amorphous TiO2 surface with an OH density of 4.1 nm⁻², reaction MoCl5 → MoCl4* + Cl* at a full inhibitor layer of acetylacetone (enol) (bound by Hacac + OH* → C5H7O2* + H2O; 2.0 per nm²), surface cell area 1.46 nm²
functional: optB88-vdW//r2SCAN+rVV10
remark: not checked against measurements; in the adsorbed product the ligand only bridges to the surface; one patch of a glass that a learned potential made
ΔE_rxn (separated reactants → adsorbed products): -1.57 eV

CH2N(CH2)CH2C(CH2)O* fragmentation step giving CH2C(CH2)O* + CH2NCH2* on an Cu(111) slab
functional: optB88-vdW//rev-vdW-DF2
remark: not checked against measurements
ΔE of reaction with adsorbates at infinite separation: 0.03 eV

the reaction CH3CH* + O* → CH3C* + OH* on Mo(321)
functional: RPBE//rev-vdW-DF2
remark: not checked against measurements
ΔE of reaction with adsorbates at infinite separation: -0.03 eV

clean (0001) surface of ruthenium, reaction Ru(chd)(CO)3 → Ru(chd)(CO)2* + CO* (Ru(chd)(CO)3 = tricarbonyl(1,3-cyclohexadiene)ruthenium) at a full inhibitor layer of ethanol (bound by EtOH → C2H5O* + ½ H2; 5.7 per nm²), surface cell area 1.57 nm²
functional: r2SCAN+rVV10
remark: not checked against measurements; a spectator ligand has slipped on or left its metal; the inhibitors move aside, over an unknown barrier
ΔE_rxn (separated reactants → adsorbed products): -2.06 eV

H-elimination step cyclo[CH2CH2CH2CH2CH]* → cyclo[CH2CH2CH2CHCH]* + H* on an Rh(211) slab
functional: RPBE//rev-vdW-DF2
remark: not checked against measurements
ΔE of reaction with adsorbates at infinite separation: -0.47 eV

Si(111) surface with its remaining dangling bonds terminated by H, reaction BCl3(g) → BCl2* + Cl* (dissociative adsorption) at two neighbouring top atoms (bare Si and bare Si), 1.15 nm² supercell
functional: HSE06-D3(BJ)//r2SCAN+rVV10
remark: not checked against measurements
reaction energy ΔE, separated reactants → product: -2.74 eV

hydroxylated monoclinic ZrO2(-111), with 4.5 bridging OH per nm², reaction [C6H6N]* + Ru(tmm)(CO)3 → [C6H6N]Ru(tmm)(CO)2* + CO (Ru(tmm)(CO)3 = tricarbonyl(trimethylenemethane)ruthenium) at a full inhibitor layer of aniline (bound by aniline + OH* → C6H6N* + H2O; 2.3 per nm²), 1.33 nm² cell
functional: HSE06-D3(BJ)//r2SCAN+rVV10
remark: not checked against measurements
ΔE_rxn (separated reactants → adsorbed products): 0.51 eV

OSiO(a) → SiO(a) + O(a) on the Si-terminated (112) face of the tetragonal polymorph of MoSi2
functional: r2SCAN+rVV10//rev-vdW-DF2
remark: not checked against measurements; the surface itself rearranges
ΔE of reaction with adsorbates at infinite separation: 0.82 eV